Within r2SCAN+rVV10 with HSE06 band edges, a hexagonal CdSe (11-20)/scheelite-type CaWO4 (001) heterostructure is found to have a valence offset (film less substrate) of 2.84 eV and a conduction offset (film less substrate) of -1.28 eV.

an α-CaF2 (110)/tetragonal Sr2TiO4 (001) heterostructure, coincidence cell 2 was studied in r2SCAN+rVV10 with HSE06 band edges, where its valence offset (film less substrate) equals -3.33 eV and its conduction offset (film less substrate) equals 2.62 eV.

a matlockite-type BaHCl (001)/cubic SrTiO3 (100) heterostructure was studied in r2SCAN+rVV10 with HSE06 band edges, where its valence offset (film less substrate) equals 0.898 eV and its conduction offset (film less substrate) equals 2.00 eV.

Within r2SCAN+rVV10 with HSE06 band edges, an orthorhombic GeS (100)/monoclinic Ba2ZnO3 (001) heterostructure is found to have a valence offset (film less substrate) of 1.92 eV and a conduction offset (film less substrate) of -0.865 eV.

Within r2SCAN+rVV10 with HSE06 band edges, Pm-3m LaAlO3(110) on P3221 SiO2(10-10) is found to have a valence offset (film less substrate) of 1.81 eV and a conduction offset (film less substrate) of -1.18 eV. When the interface of SiO2 with LaAlO3 is measured, the valence band offset is 2.5 eV (LaAlO3's edge is the higher).

Within r2SCAN+rVV10 with HSE06 band edges, a cubic CsBr (110)/cubic InP (110) heterostructure is found to have a valence offset (film less substrate) of -2.15 eV and a conduction offset (film less substrate) of 2.03 eV.

Fd-3m ZnAl2O4(100) on P4mm BaTiO3(100) was studied in r2SCAN+rVV10 with HSE06 band edges, where its valence offset (film less substrate) equals -1.94 eV and its conduction offset (film less substrate) equals 0.812 eV.

Within r2SCAN+rVV10 with HSE06 band edges, a monoclinic ScAl3N4 (010) [wurtzite (11-20)]/polar orthorhombic ZrO2 (210) heterostructure is found to have a valence offset (film less substrate) of 1.49 eV and a conduction offset (film less substrate) of 1.03 eV.

Within r2SCAN+rVV10 with HSE06 band edges, a rhombohedral GeTe (11-20)/half-Heusler NbFeSb (110) heterostructure, coincidence cell 2 is found to have a valence offset (film less substrate) of 0.640 eV and a conduction offset (film less substrate) of 0.0891 eV.

Within r2SCAN+rVV10 with HSE06 band edges, F-43m ScPtSb(110) on F-43m CdTe(110) is found to have a valence offset (film less substrate) of 1.45 eV and a conduction offset (film less substrate) of 0.937 eV.

Within r2SCAN+rVV10 with HSE06 band edges, a hexagonal BN (0001)/cubic CdTe (110) heterostructure is found to have a valence offset (film less substrate) of -1.40 eV and a conduction offset (film less substrate) of 2.83 eV.

a tetragonal LaCuOS (001)/tetragonal BaSrTi2O6 (110) [perovskite (100)] heterostructure was studied in r2SCAN+rVV10 with HSE06 band edges, where its valence offset (film less substrate) equals 1.94 eV and its conduction offset (film less substrate) equals 1.49 eV.

a cubic BeS (110)/hexagonal CdSe (11-20) heterostructure was studied in r2SCAN+rVV10 with HSE06 band edges, where its valence offset (film less substrate) equals -0.790 eV and its conduction offset (film less substrate) equals 1.83 eV.

Within r2SCAN+rVV10 with HSE06 band edges, a trigonal Pr2O2S (0001)/orthorhombic YF3 (101) heterostructure (remark: 4f levels left out) is found to have a valence offset (film less substrate) of 4.36 eV and a conduction offset (film less substrate) of -2.08 eV.

Within r2SCAN+rVV10 with HSE06 band edges, a hexagonal BN (0001)/trigonal SrMg2Bi2 (0001) heterostructure, coincidence cell 2 is found to have a valence offset (film less substrate) of -3.70 eV and a conduction offset (film less substrate) of 1.25 eV.

Within r2SCAN+rVV10 with HSE06 band edges, C2/m Gd3BiO3(100) on P4mm BaTiO3(100) (remark: 4f levels left out) is found to have a valence offset (film less substrate) of 4.13 eV and a conduction offset (film less substrate) of 1.46 eV.

Within r2SCAN+rVV10 with HSE06 band edges, an orthorhombic Ca2SiO4 (100)/cubic GaAs (110) heterostructure is found to have a valence offset (film less substrate) of -2.04 eV and a conduction offset (film less substrate) of 2.59 eV.

Within r2SCAN+rVV10 with HSE06 band edges, a cubic CaS (100)/antifluorite Na2O (110) heterostructure, coincidence cell 2 is found to have a valence offset (film less substrate) of 0.557 eV and a conduction offset (film less substrate) of 0.360 eV.

Within r2SCAN+rVV10 with HSE06 band edges, a cubic Li2Te (110)/tetragonal CuInS2 (110) heterostructure is found to have a valence offset (film less substrate) of -0.129 eV and a conduction offset (film less substrate) of 1.60 eV.

Within r2SCAN+rVV10 with HSE06 band edges, a cubic TlBr (110)/tetragonal La2O2Te (101) heterostructure is found to have a valence offset (film less substrate) of -1.06 eV and a conduction offset (film less substrate) of -1.83 eV.

Within r2SCAN+rVV10 with HSE06 band edges, Pnma LaRhO3(001) on P-4m2 AlInP2(100) [zincblende (110)] is found to have a valence offset (film less substrate) of -0.836 eV and a conduction offset (film less substrate) of -0.876 eV.

R-3m RbErS2(10-11) on P63/mmc MoTe2(0001), fit 2 was studied in r2SCAN+rVV10 with HSE06 band edges (remark: 4f levels left out), where its valence offset (film less substrate) equals -0.444 eV and its conduction offset (film less substrate) equals 1.51 eV.

Within r2SCAN+rVV10 with HSE06 band edges, a cubic CsAu (100)/cubic InP (100) heterostructure, coincidence cell 2 is found to have a valence offset (film less substrate) of -0.00962 eV and a conduction offset (film less substrate) of -0.321 eV.

Within r2SCAN+rVV10 with HSE06 band edges, a B1 NaH (100)/rhombohedral Al2O3 (0001) heterostructure is found to have a valence offset (film less substrate) of 0.918 eV and a conduction offset (film less substrate) of -2.38 eV.